Formula & System & Theory & Remark & Result \\
\hline
amorphous In-Ga-Zn oxide (In:Ga:Zn = 5:1:6) & O atom (bonded to 1 In and 3 Zn; 3.10 Å from the defect) at an O vacancy (charge +2; the missing O was bonded to 4 Zn; nearest metals Zn at 2.5 Å, Zn at 2.6 Å, Zn at 2.6 Å, Zn at 2.9 Å and Zn at 3.0 Å) & DFT-r2SCAN & not checked against measurements; a learned potential made the glass; without the cell's charged background, about 0.2 eV higher per unit of positive charge; with the core hole its sign may differ & O 1s binding energy shift without final-state effects, relative to the O average in the defect-free film 0.16 eV; initial-state ΔBE(O 1s) vs. the same atom without the defect 0.29 eV \\
amorphous ternary oxide containing gallium and zinc in a mole ratio of 1 to 2 & O atom (bonded to 1 Ga and 2 Zn; 3.93 Å from the defect) at an O vacancy holding one H (charge -1; as H on metal; the missing O was bonded to 1 Ga and 3 Zn; nearest metals Ga at 1.8 Å, Zn at 2.1 Å, Zn at 2.2 Å, Zn at 2.8 Å and Zn at 3.2 Å) & DFT-r2SCAN & not checked against measurements; a learned potential made the glass; metals trap two of the electrons, and in HSE06 such forms are almost never as stable as charge +1; without the cell's charged background, about 0.2 eV higher per unit of positive charge; with the core hole its sign may differ & O 1s binding energy shift without final-state effects, relative to the O average in the defect-free film -0.34 eV; initial-state ΔBE(O 1s) vs. the same atom without the defect 0.16 eV \\
amorphous InGaZnO_x (In/Ga/Zn molar ratio 1/3/2) & O atom (bonded to 1 In, 1 Ga and 2 Zn; 3.62 Å from the defect) at interstitial H (charge -1; as H on metal; nearest metals Ga at 1.6 Å, Zn at 1.8 Å, Ga at 3.1 Å, In at 3.2 Å and Ga at 3.3 Å) & DFT-r2SCAN & not checked against measurements; a learned potential made the glass; usually not the lowest form at this charge; without the cell's charged background, about 0.2 eV higher per unit of positive charge; with the core hole its sign may differ & O 1s binding energy shift without final-state effects, relative to the O average in the defect-free film -0.34 eV; initial-state ΔBE(O 1s) vs. the same atom without the defect -0.29 eV \\
amorphous ternary oxide containing indium and zinc in a mole ratio of 1 to 1 & O atom (bonded to 3 In and 1 Zn; 3.41 Å from the defect) at an O vacancy with one H 2.2 Å away (charge -1; as H on metal; the missing O was bonded to 2 In and 1 Zn; the metals nearest to the vacant site are In at 1.6 Å, In at 1.8 Å, Zn at 2.3 Å, In at 3.2 Å and In at 3.3 Å) & DFT-r2SCAN & not checked against measurements; a learned potential made the glass; the structure isn't a minimum in HSE06; it may ionize in a larger cell; metals trap two of the electrons, and in HSE06 such forms are almost never as stable as charge +1; without the cell's charged background, about 0.2 eV higher per unit of positive charge; with the core hole its sign may differ & O 1s binding energy shift without final-state effects, relative to the O average in the defect-free film -0.06 eV; initial-state ΔBE(O 1s) vs. the same atom without the defect -0.02 eV \\
amorphous In-Ga-Zn oxide (In:Ga:Zn = 1:1:2) & O atom (bonded to 1 In, 1 Ga and 1 Zn; 3.35 Å from the defect) at interstitial H (charge -1; as a hydroxyl; nearest metals Zn at 2.4 Å, Zn at 2.5 Å, Zn at 2.6 Å, Zn at 2.7 Å and In at 2.8 Å) & DFT-r2SCAN & not checked against measurements; a learned potential made the glass; it may ionize in a larger cell; metals trap two of the electrons, and in HSE06 such forms are almost never as stable as charge +1; without the cell's charged background, about 0.2 eV higher per unit of positive charge; with the core hole its sign may differ & O 1s binding energy shift without final-state effects, relative to the O average in the defect-free film -0.33 eV; initial-state ΔBE(O 1s) vs. the same atom without the defect -0.16 eV \\
a-Ga$_2$O$_3$ & O atom (bonded to 3 Ga; 3.31 Å from the defect) at an O vacancy holding one H (charge +1; as H on metal; the missing O was bonded to 3 Ga; nearest metals Ga at 1.7 Å, Ga at 2.1 Å, Ga at 2.3 Å, Ga at 3.3 Å and Ga at 3.3 Å) & DFT-r2SCAN & not checked against measurements; a learned potential made the glass; without the cell's charged background, about 0.2 eV higher per unit of positive charge; with the core hole its sign may differ & O 1s binding energy shift without final-state effects, relative to the O average in the defect-free film 0.43 eV; initial-state ΔBE(O 1s) vs. the same atom without the defect 0.17 eV \\
amorphous In-Ga-Zn oxide (In:Ga:Zn = 1:1:4) & O atom (bonded to 4 Zn; 2.99 Å from the defect) at interstitial H (charge -1; as a hydroxyl; nearest metals Zn at 2.3 Å, Zn at 2.5 Å, Zn at 2.5 Å, Zn at 2.6 Å and Zn at 2.9 Å) & DFT-r2SCAN & not checked against measurements; a learned potential made the glass; metals trap two of the electrons, and in HSE06 such forms are almost never as stable as charge +1; includes a lasting rearrangement of the glass; without the cell's charged background, about 0.2 eV higher per unit of positive charge; with the core hole its sign may differ & O 1s binding energy shift without final-state effects, relative to the O average in the defect-free film 0.26 eV; initial-state ΔBE(O 1s) vs. the same atom without the defect -0.23 eV \\
amorphous InGaZnO_x (In/Ga/Zn molar ratio 10/1/1) & O atom (bonded to 3 In; 3.13 Å from the defect) at an O vacancy with one H 3.3 Å away (charge -1; as H on metal; the missing O was bonded to 2 Ga and 1 Zn; the metals nearest to the vacant site are Ga at 1.6 Å, In at 2.0 Å, Ga at 2.2 Å, Zn at 3.3 Å and In at 3.7 Å) & DFT-r2SCAN & not checked against measurements; a learned potential made the glass; it may ionize in a larger cell; metals trap two of the electrons, and in HSE06 such forms are almost never as stable as charge +1; includes a lasting rearrangement of the glass; without the cell's charged background, about 0.2 eV higher per unit of positive charge; with the core hole its sign may differ & O 1s binding energy shift without final-state effects, relative to the O average in the defect-free film -0.24 eV; initial-state ΔBE(O 1s) vs. the same atom without the defect -0.02 eV \\
amorphous ternary oxide containing indium and gallium in a mole ratio of 3 to 1 & O atom (neighbours In at 2.09 Å (which has 5 O), In at 2.14 Å (6 O), In at 2.20 Å (6 O), In at 2.31 Å (6 O)), sample 8, generated by quenching, no defect introduced & DFT-r2SCAN & not checked against measurements; a learned potential made the glass & O 1s binding energy shift without final-state effects, relative to the O average in the defect-free film 0.16 eV \\
a-InGaZnO$_4$ & O atom (neighbours Ga at 1.87 Å (which has 4 O), Zn at 1.95 Å (4 O), Zn at 2.24 Å (5 O), In at 2.26 Å (6 O); 2.58 Å from the defect) at an O vacancy (charge +2; the missing O was bonded to 1 In, 1 Ga and 2 Zn; nearest metals Zn at 2.2 Å, Zn at 2.4 Å, Ga at 2.5 Å, In at 2.6 Å and Ga at 3.5 Å) & DFT-r2SCAN & not checked against measurements; a learned potential made the glass; without the cell's charged background, about 0.2 eV higher per unit of positive charge; with the core hole its sign may differ & O 1s binding energy shift without final-state effects, relative to the O average in the defect-free film 0.54 eV; initial-state ΔBE(O 1s) vs. the same atom without the defect 0.40 eV \\
amorphous ternary oxide containing gallium and zinc in a mole ratio of 2 to 1 & O atom (bonded to 2 Ga and 1 Zn; 3.72 Å from the defect) at interstitial H (charge -1; as a hydroxyl; nearest metals Ga at 2.4 Å, Ga at 2.4 Å, Ga at 2.6 Å, Ga at 2.9 Å and Ga at 3.0 Å) & DFT-r2SCAN & not checked against measurements; a learned potential made the glass; metals trap two of the electrons; includes a lasting rearrangement of the glass; without the cell's charged background, about 0.2 eV higher per unit of positive charge; with the core hole its sign may differ & O 1s binding energy shift without final-state effects, relative to the O average in the defect-free film 0.26 eV; initial-state ΔBE(O 1s) vs. the same atom without the defect 0.01 eV \\
amorphous In-Ga oxide (In:Ga = 1:1) & O atom (bonded to 2 In and 1 Ga; 2.98 Å from the defect) at interstitial H (charge -1; as H on metal; nearest metals In at 1.8 Å, Ga at 2.9 Å, Ga at 3.0 Å, Ga at 3.2 Å and Ga at 3.3 Å) & DFT-r2SCAN & not checked against measurements; a learned potential made the glass; usually not the lowest form at this charge; without the cell's charged background, about 0.2 eV higher per unit of positive charge; with the core hole its sign may differ & O 1s binding energy shift without final-state effects, relative to the O average in the defect-free film -0.30 eV; initial-state ΔBE(O 1s) vs. the same atom without the defect -0.10 eV \\
amorphous ternary oxide containing gallium and zinc in a mole ratio of 1 to 5 & O atom (bonded to 4 Zn; 3.31 Å from the defect) at an O vacancy (charge 0; the missing O was bonded to 4 Zn; nearest metals Zn at 1.5 Å, Zn at 1.5 Å, Zn at 1.9 Å, Zn at 2.4 Å and Zn at 3.4 Å) & DFT-r2SCAN & not checked against measurements; a learned potential made the glass; with the core hole its sign may differ & O 1s binding energy shift without final-state effects, relative to the O average in the defect-free film 0.10 eV; initial-state ΔBE(O 1s) vs. the same atom without the defect 0.15 eV \\
amorphous InGaZnO_x (In/Ga/Zn molar ratio 1/4/1) & O atom (bonded to 1 In, 1 Ga and 2 Zn; 2.84 Å from the defect) at an O vacancy holding two H (charge 0; as two H on metals; the missing O was bonded to 1 In, 1 Ga and 1 Zn; nearest metals Zn at 2.1 Å, Ga at 2.2 Å, In at 2.6 Å, Ga at 2.8 Å and Zn at 3.1 Å) & DFT-r2SCAN & not checked against measurements; a learned potential made the glass; with the core hole its sign may differ & O 1s binding energy shift without final-state effects, relative to the O average in the defect-free film -0.03 eV; initial-state ΔBE(O 1s) vs. the same atom without the defect -0.01 eV \\
amorphous ternary oxide containing indium and zinc in a mole ratio of 5 to 1 & O atom (bonded to 4 In; 2.99 Å from the defect) (the higher in shift of 2 such) at an O vacancy with one H 2.8 Å away (charge -1; as H on metal; the missing O was bonded to 2 In and 1 Zn; the metals nearest to the vacant site are In at 1.8 Å, Zn at 1.9 Å, In at 2.5 Å, Zn at 2.7 Å and In at 3.6 Å) & DFT-r2SCAN & not checked against measurements; a learned potential made the glass; it may ionize in a larger cell; metals trap two of the electrons, and in HSE06 such forms are almost never as stable as charge +1; without the cell's charged background, about 0.2 eV higher per unit of positive charge; with the core hole its sign may differ & O 1s binding energy shift without final-state effects, relative to the O average in the defect-free film -0.28 eV; initial-state ΔBE(O 1s) vs. the same atom without the defect -0.11 eV \\
amorphous InGaZnO_x (In/Ga/Zn molar ratio 4/2/3) & O atom (bonded to 4 In; 3.73 Å from the defect) at an O vacancy holding one H (charge -1; as H on metal; the missing O was bonded to 1 In, 1 Ga and 2 Zn; nearest metals Zn at 1.6 Å, Ga at 1.7 Å, Zn at 2.0 Å, In at 2.6 Å and Zn at 3.2 Å) & DFT-r2SCAN & not checked against measurements; a learned potential made the glass; it may ionize in a larger cell; metals trap two of the electrons, and in HSE06 such forms are almost never as stable as charge +1; without the cell's charged background, about 0.2 eV higher per unit of positive charge; with the core hole its sign may differ & O 1s binding energy shift without final-state effects, relative to the O average in the defect-free film -0.07 eV; initial-state ΔBE(O 1s) vs. the same atom without the defect -0.06 eV \\
amorphous ternary oxide containing indium and zinc in a mole ratio of 1 to 3 & O atom (bonded to 5 Zn; 2.73 Å from the defect) at an O vacancy with one H 2.5 Å away (charge -1; as H on metal; the missing O was bonded to 1 In and 3 Zn; the metals nearest to the vacant site are Zn at 1.5 Å, Zn at 1.7 Å, In at 2.1 Å, Zn at 2.1 Å and Zn at 3.1 Å) & DFT-r2SCAN & not checked against measurements; a learned potential made the glass; it may ionize in a larger cell; metals trap two of the electrons, and in HSE06 such forms are almost never as stable as charge +1; without the cell's charged background, about 0.2 eV higher per unit of positive charge; with the core hole its sign may differ & O 1s binding energy shift without final-state effects, relative to the O average in the defect-free film 0.09 eV; initial-state ΔBE(O 1s) vs. the same atom without the defect 0.15 eV \\
amorphous InGaZnO_x (In/Ga/Zn molar ratio 3/2/1) & O atom (bonded to 3 In; to 2 In and 1 Ga without the defect; 2.26 Å from the defect) at interstitial H (charge -1; as H on metal; nearest metals Ga at 1.5 Å, In at 2.3 Å, Ga at 3.4 Å, Ga at 3.7 Å and Zn at 3.8 Å) & DFT-r2SCAN & not checked against measurements; a learned potential made the glass; usually not the lowest form at this charge; includes a lasting rearrangement of the glass; without the cell's charged background, about 0.2 eV higher per unit of positive charge; with the core hole its sign may differ & O 1s binding energy shift without final-state effects, relative to the O average in the defect-free film -0.54 eV; initial-state ΔBE(O 1s) vs. the same atom without the defect -0.57 eV \\
amorphous InGaZnO_x (In/Ga/Zn molar ratio 2/3/1) & O atom (bonded to 2 In and 1 Ga; 3.42 Å from the defect) at interstitial H (charge -1; as a hydroxyl; nearest metals Ga at 2.4 Å, Ga at 2.8 Å, Zn at 2.8 Å, In at 2.9 Å and In at 3.1 Å) & DFT-r2SCAN & not checked against measurements; a learned potential made the glass; it may ionize in a larger cell; metals trap two of the electrons, and in HSE06 such forms are almost never as stable as charge +1; includes a lasting rearrangement of the glass; without the cell's charged background, about 0.2 eV higher per unit of positive charge; with the core hole its sign may differ & O 1s binding energy shift without final-state effects, relative to the O average in the defect-free film -0.23 eV; initial-state ΔBE(O 1s) vs. the same atom without the defect 0.13 eV \\
amorphous InGaZnO_x (In/Ga/Zn molar ratio 2/1/3) & O atom (bonded to 1 In and 3 Zn; 3.53 Å from the defect) at interstitial H (charge +1; as a hydroxyl; nearest metals Zn at 2.2 Å, Zn at 2.4 Å, Zn at 2.4 Å, Zn at 2.5 Å and Zn at 3.2 Å) & DFT-r2SCAN & not checked against measurements; a learned potential made the glass; includes a lasting rearrangement of the glass; without the cell's charged background, about 0.2 eV higher per unit of positive charge; with the core hole its sign may differ & O 1s binding energy shift without final-state effects, relative to the O average in the defect-free film 0.18 eV; initial-state ΔBE(O 1s) vs. the same atom without the defect 0.02 eV \\
amorphous ternary oxide containing indium and zinc in a mole ratio of 2 to 1 & O atom (neighbours In at 2.11 Å (which has 6 O), In at 2.11 Å (5 O), In at 2.20 Å (6 O)), sample 4, generated by quenching, no defect introduced & DFT-r2SCAN & not checked against measurements; a learned potential made the glass & O 1s binding energy shift without final-state effects, relative to the O average in the defect-free film 0.11 eV \\
amorphous InGaZnO_x (In/Ga/Zn molar ratio 1/3/6) & O atom (neighbours Ga at 1.87 Å (which has 5 O), Zn at 1.87 Å (4 O), Zn at 2.00 Å (5 O); 3.89 Å from the defect) at an O vacancy holding one H (charge -1; as H on metal; the missing O was bonded to 1 In, 1 Ga and 2 Zn; nearest metals Zn at 1.5 Å, Ga at 1.7 Å, Zn at 2.0 Å, In at 2.6 Å and Ga at 3.5 Å) & DFT-r2SCAN & not checked against measurements; a learned potential made the glass; metals trap two of the electrons, and in HSE06 such forms are almost never as stable as charge +1; without the cell's charged background, about 0.2 eV higher per unit of positive charge; with the core hole its sign may differ & O 1s binding energy shift without final-state effects, relative to the O average in the defect-free film -0.31 eV; initial-state ΔBE(O 1s) vs. the same atom without the defect -0.86 eV \\
amorphous Ga-Zn oxide (Ga:Zn = 1:1) & O atom (bonded to 3 Ga; 3.21 Å from the defect) at interstitial H (charge +1; as a hydroxyl; nearest metals Zn at 2.5 Å, Ga at 2.5 Å, Ga at 2.5 Å, Ga at 2.6 Å and Zn at 2.8 Å) & DFT-r2SCAN & not checked against measurements; a learned potential made the glass; includes a lasting rearrangement of the glass; without the cell's charged background, about 0.2 eV higher per unit of positive charge; with the core hole its sign may differ & O 1s binding energy shift without final-state effects, relative to the O average in the defect-free film 0.38 eV; initial-state ΔBE(O 1s) vs. the same atom without the defect -0.02 eV \\
amorphous In-Zn oxide (In:Zn = 1:2) & O atom (neighbours Zn at 1.91 Å (which has 4 O), Zn at 1.92 Å (4 O), Zn at 1.92 Å (4 O), Zn at 2.10 Å (4 O); 2.66 Å from the defect) at an O vacancy with one H 2.9 Å away (charge -1; as H on metal; the missing O was bonded to 4 Zn; the metals nearest to the vacant site are Zn at 1.5 Å, Zn at 1.6 Å, Zn at 1.8 Å, Zn at 2.3 Å and Zn at 3.2 Å) & DFT-r2SCAN & not checked against measurements; a learned potential made the glass; it may ionize in a larger cell; metals trap two of the electrons, and in HSE06 such forms are almost never as stable as charge +1; without the cell's charged background, about 0.2 eV higher per unit of positive charge; with the core hole its sign may differ & O 1s binding energy shift without final-state effects, relative to the O average in the defect-free film -0.40 eV; initial-state ΔBE(O 1s) vs. the same atom without the defect -0.52 eV \\